According to GGA-PBE, ruthenium tetraphosphide (C222₁, no. 20) has a magnetic moment per atom of 0.00 μB/atom. At the r2SCAN meta-GGA level, Fe₂SrOSe₂ (Pmmn, no. 59) shows a magnetic moment per atom of 0.00 μB/atom. At the r2SCAN meta-GGA level, AuAgTl₂Cl₄ (Fmmm, no. 69) shows a magnetic moment per atom of 0.00 μB/atom. At the r2SCAN meta-GGA level, RhPb2 (Cmce) shows a magnetic moment per atom of 0.00 μB/atom.